{"formula": "Cu at the Σ5 (310)[001] symmetric tilt grain boundary in fcc Al", "case": "one solute atom per 1.01 nm²", "xc": "DFT-PBEsol", "remark": "the same calculation in r2SCAN missed its lab check", "lowest segregation energy, referenced to a substitutional site in bulk Al (negative values favour segregation) [eV]": -0.50}